Q: What does r2SCAN+rVV10 shifted to the HSE06 gap give for C18H12N2O6 [P-1]?
A: The optical absorption edge at 1 μm⁻¹ (direct transitions only) is 3.09 eV, the computed onset–gap separation (E_onset − E_gap) is 0.09 eV, the optical absorption edge at 10 μm⁻¹ (direct transitions only) is 3.09 eV, the direct absorption coefficient at 589 nm is 0.00 per μm and the theoretical maximum power conversion efficiency of a 0.5 μm thick solar cell from direct absorption is 3.4 %.

Q: What does r2SCAN+rVV10 shifted to the HSE06 gap give for monoclinic Ge2K2Se5 [P2_1/m]?
A: The optical absorption edge at 1 μm⁻¹ (direct transitions only) is 3.08 eV, the computed onset–gap separation (E_onset − E_gap) is 0.15 eV, the optical absorption edge at 10 μm⁻¹ (direct transitions only) is 3.34 eV, the direct absorption coefficient at 589 nm is 0.00 per μm and the theoretical maximum power conversion efficiency of a 0.5 μm thick solar cell from direct absorption is 3.8 %.

Q: What does r2SCAN shifted to the HSE06 gap give for Mg3CdO4 [Pmmm]?
A: The optical absorption edge at 1 μm⁻¹ (direct transitions only) is 4.63 eV, the computed onset–gap separation (E_onset − E_gap) is 1.19 eV, the optical absorption edge at 10 μm⁻¹ (direct transitions only) is 5.13 eV, the direct absorption coefficient at 589 nm is 0.00 per μm and the theoretical maximum power conversion efficiency of a 0.5 μm thick solar cell from direct absorption is 0.0 %.

Q: What does r2SCAN+rVV10 shifted to the HSE06 gap give for triclinic C6H20Br2N2O2 [P-1]?
A: The optical absorption edge at 1 μm⁻¹ (direct transitions only) is 6.32 eV, the computed onset–gap separation (E_onset − E_gap) is 0.03 eV, the optical absorption edge at 10 μm⁻¹ (direct transitions only) is 6.66 eV, the direct absorption coefficient at 589 nm is 0.00 per μm and the theoretical maximum power conversion efficiency of a 0.5 μm thick solar cell from direct absorption is 0.0 %.

Q: What does r2SCAN+rVV10 shifted to the HSE06 gap give for monoclinic C12H9GdN2O8 [Cc]?
A: The optical absorption edge at 1 μm⁻¹ (direct transitions only) is 3.14 eV, the computed onset–gap separation (E_onset − E_gap) is 0.00 eV, the optical absorption edge at 10 μm⁻¹ (direct transitions only) is 3.17 eV, the direct absorption coefficient at 589 nm is 0.00 per μm and the theoretical maximum power conversion efficiency of a 0.5 μm thick solar cell from direct absorption is 3.2 %.

Q: What does r2SCAN shifted to the HSE06 gap give for monoclinic Hf2N2O [C2/m]?
A: The optical absorption edge at 1 μm⁻¹ (direct transitions only) is 3.21 eV, the computed onset–gap separation (E_onset − E_gap) is 0.35 eV, the optical absorption edge at 10 μm⁻¹ (direct transitions only) is 3.43 eV, the direct absorption coefficient at 589 nm is 0.00 per μm and the theoretical maximum power conversion efficiency of a 0.5 μm thick solar cell from direct absorption is 2.4 %.

Task: estimate the r2SCAN+U+rVV10 shifted to the HSE06 gap result for monoclinic Br4FrKMn [P2_1/m].
Answer: optical absorption edge at 1 μm⁻¹ (direct transitions only) 4.84 eV, computed onset–gap separation (E_onset − E_gap) 0.25 eV, optical absorption edge at 10 μm⁻¹ (direct transitions only) 5.56 eV, direct absorption coefficient at 589 nm 0.00 per μm and theoretical maximum power conversion efficiency of a 0.5 μm thick solar cell from direct absorption 0.0 %

Q: What does r2SCAN+rVV10 shifted to the HSE06 gap give for C28H24N2O2S [C2]?
A: The optical absorption edge at 1 μm⁻¹ (direct transitions only) is 4.61 eV, the computed onset–gap separation (E_onset − E_gap) is 0.01 eV, the optical absorption edge at 10 μm⁻¹ (direct transitions only) is 4.73 eV, the direct absorption coefficient at 589 nm is 0.00 per μm and the theoretical maximum power conversion efficiency of a 0.5 μm thick solar cell from direct absorption is 0.0 %.

Q: What does r2SCAN+rVV10 shifted to the HSE06 gap give for triclinic C24H24MnN6O4 [P-1]?
A: The optical absorption edge at 1 μm⁻¹ (direct transitions only) is 3.46 eV, the computed onset–gap separation (E_onset − E_gap) is 0.00 eV, the optical absorption edge at 10 μm⁻¹ (direct transitions only) is 3.60 eV, the direct absorption coefficient at 589 nm is 0.00 per μm and the theoretical maximum power conversion efficiency of a 0.5 μm thick solar cell from direct absorption is 1.3 %.

Task: estimate the r2SCAN+rVV10 shifted to the HSE06 gap result for triclinic C26H22N6 [P-1].
Answer: optical absorption edge at 1 μm⁻¹ (direct transitions only) 3.05 eV, computed onset–gap separation (E_onset − E_gap) 0.11 eV, optical absorption edge at 10 μm⁻¹ (direct transitions only) 3.09 eV, direct absorption coefficient at 589 nm 0.00 per μm and theoretical maximum power conversion efficiency of a 0.5 μm thick solar cell from direct absorption 3.3 %

Q: What does r2SCAN shifted to the HSE06 gap give for alpha-PbO2-type SnO2 [Pbcn]?
A: The optical absorption edge at 1 μm⁻¹ (direct transitions only) is 3.28 eV, the computed onset–gap separation (E_onset − E_gap) is 0.14 eV, the optical absorption edge at 10 μm⁻¹ (direct transitions only) is 5.01 eV, the direct absorption coefficient at 589 nm is 0.00 per μm and the theoretical maximum power conversion efficiency of a 0.5 μm thick solar cell from direct absorption is 2.3 %.

Task: estimate the r2SCAN+rVV10 shifted to the HSE06 gap result for rhombohedral Br8CaSr3 [R-3m].
Answer: optical absorption edge at 1 μm⁻¹ (direct transitions only) 5.74 eV, computed onset–gap separation (E_onset − E_gap) 0.27 eV, optical absorption edge at 10 μm⁻¹ (direct transitions only) 6.28 eV, direct absorption coefficient at 589 nm 0.00 per μm and theoretical maximum power conversion efficiency of a 0.5 μm thick solar cell from direct absorption 0.0 %

Q: What does r2SCAN+rVV10 shifted to the HSE06 gap give for C6H6N4S4 [C2/c]?
A: The optical absorption edge at 1 μm⁻¹ (direct transitions only) is 4.42 eV, the computed onset–gap separation (E_onset − E_gap) is 0.04 eV, the optical absorption edge at 10 μm⁻¹ (direct transitions only) is 4.54 eV, the direct absorption coefficient at 589 nm is 0.00 per μm and the theoretical maximum power conversion efficiency of a 0.5 μm thick solar cell from direct absorption is 0.0 %.

Q: What does r2SCAN+U shifted to the HSE06 gap give for trigonal F6FeNiRb [P312]?
A: The optical absorption edge at 1 μm⁻¹ (direct transitions only) is 4.82 eV, the computed onset–gap separation (E_onset − E_gap) is 0.44 eV, the optical absorption edge at 10 μm⁻¹ (direct transitions only) is 4.93 eV, the direct absorption coefficient at 589 nm is 0.00 per μm and the theoretical maximum power conversion efficiency of a 0.5 μm thick solar cell from direct absorption is 0.0 %.

Q: What does r2SCAN shifted to the HSE06 gap give for rhombohedral Be2F8K2Sn [R-3m]?
A: The optical absorption edge at 1 μm⁻¹ (direct transitions only) is 6.03 eV, the computed onset–gap separation (E_onset − E_gap) is 0.09 eV, the optical absorption edge at 10 μm⁻¹ (direct transitions only) is 6.05 eV, the direct absorption coefficient at 589 nm is 0.00 per μm and the theoretical maximum power conversion efficiency of a 0.5 μm thick solar cell from direct absorption is 0.0 %.

Q: What does r2SCAN+rVV10 shifted to the HSE06 gap give for tetragonal AtFRa [P4/nmm]?
A: The optical absorption edge at 1 μm⁻¹ (direct transitions only) is 4.19 eV, the computed onset–gap separation (E_onset − E_gap) is 0.04 eV, the optical absorption edge at 10 μm⁻¹ (direct transitions only) is 5.14 eV, the direct absorption coefficient at 589 nm is 0.00 per μm and the theoretical maximum power conversion efficiency of a 0.5 μm thick solar cell from direct absorption is 0.0 %.

Task: estimate the r2SCAN shifted to the HSE06 gap result for CaAl4O7 [C2/c].
Answer: optical absorption edge at 1 μm⁻¹ (direct transitions only) 6.18 eV, computed onset–gap separation (E_onset − E_gap) 0.35 eV, optical absorption edge at 10 μm⁻¹ (direct transitions only) 7.59 eV, direct absorption coefficient at 589 nm 0.00 per μm and theoretical maximum power conversion efficiency of a 0.5 μm thick solar cell from direct absorption 0.0 %

Q: What does r2SCAN+U shifted to the HSE06 gap give for monoclinic Al2CrLi2O8Sb [Cm]?
A: The optical absorption edge at 1 μm⁻¹ (direct transitions only) is 4.77 eV, the computed onset–gap separation (E_onset − E_gap) is 0.46 eV, the optical absorption edge at 10 μm⁻¹ (direct transitions only) is 6.07 eV, the direct absorption coefficient at 589 nm is 0.00 per μm and the theoretical maximum power conversion efficiency of a 0.5 μm thick solar cell from direct absorption is 0.0 %.

Task: estimate the r2SCAN+rVV10 shifted to the HSE06 gap result for monoclinic C12H12Br2CuN2 [C2/c].
Answer: optical absorption edge at 1 μm⁻¹ (direct transitions only) 3.54 eV, computed onset–gap separation (E_onset − E_gap) 0.63 eV, optical absorption edge at 10 μm⁻¹ (direct transitions only) 4.85 eV, direct absorption coefficient at 589 nm 0.00 per μm and theoretical maximum power conversion efficiency of a 0.5 μm thick solar cell from direct absorption 1.3 %

Task: estimate the r2SCAN shifted to the HSE06 gap result for orthorhombic H4LiNaZn [Cmcm].
Answer: optical absorption edge at 1 μm⁻¹ (direct transitions only) 5.12 eV, computed onset–gap separation (E_onset − E_gap) 0.42 eV, optical absorption edge at 10 μm⁻¹ (direct transitions only) 5.53 eV, direct absorption coefficient at 589 nm 0.00 per μm and theoretical maximum power conversion efficiency of a 0.5 μm thick solar cell from direct absorption 0.0 %

Task: estimate the r2SCAN+U shifted to the HSE06 gap result for rhombohedral MnO3Zr [R-3].
Answer: optical absorption edge at 1 μm⁻¹ (direct transitions only) 4.68 eV, computed onset–gap separation (E_onset − E_gap) 0.08 eV, optical absorption edge at 10 μm⁻¹ (direct transitions only) 4.77 eV, direct absorption coefficient at 589 nm 0.00 per μm and theoretical maximum power conversion efficiency of a 0.5 μm thick solar cell from direct absorption 0.0 %

Task: estimate the r2SCAN+rVV10 shifted to the HSE06 gap result for monoclinic C19H16BrNO [P2_1].
Answer: optical absorption edge at 1 μm⁻¹ (direct transitions only) 2.90 eV, computed onset–gap separation (E_onset − E_gap) 0.04 eV, optical absorption edge at 10 μm⁻¹ (direct transitions only) 4.21 eV, direct absorption coefficient at 589 nm 0.00 per μm and theoretical maximum power conversion efficiency of a 0.5 μm thick solar cell from direct absorption 3.4 %

Task: estimate the r2SCAN shifted to the HSE06 gap result for AgMgPO4 [P-1].
Answer: optical absorption edge at 1 μm⁻¹ (direct transitions only) 4.89 eV, computed onset–gap separation (E_onset − E_gap) 1.30 eV, optical absorption edge at 10 μm⁻¹ (direct transitions only) 6.19 eV, direct absorption coefficient at 589 nm 0.00 per μm and theoretical maximum power conversion efficiency of a 0.5 μm thick solar cell from direct absorption 0.0 %

Task: estimate the r2SCAN+rVV10 shifted to the HSE06 gap result for tetragonal CsO4SeTl [I-4].
Answer: optical absorption edge at 1 μm⁻¹ (direct transitions only) 5.32 eV, computed onset–gap separation (E_onset − E_gap) 0.04 eV, optical absorption edge at 10 μm⁻¹ (direct transitions only) 5.32 eV, direct absorption coefficient at 589 nm 0.00 per μm and theoretical maximum power conversion efficiency of a 0.5 μm thick solar cell from direct absorption 0.0 %